First-principles data

YPtGe$_3$ [I4mm] / HSE06 hybrid DFT (remark: doubtful: it includes the strain energy of another functional's geometry) / E$_f$: -0.7 eV atom⁻¹
In2AlNAs2 [P3m1] / mBEEF (remark: doubtful: it includes the strain energy of another functional's geometry) / E$_f$: -0.2 eV atom⁻¹